Formula & Case & Functional & Remark & Transition level above valence band of Si (+1/0) [eV] & Transition level above valence band of Si (0/-1) [eV] \\
\hline
interstitial H near the interface of SiO2 on Si(111) & 9.0 Å into the Si from interface 2, bonded to 2 Si at charge +1, bonded to 1 Si at charge -1 & TASK & one site in one model; a metastable level in HSE06; the same calculation in HSE06 missed its lab check & 0.75 & 0.57 \\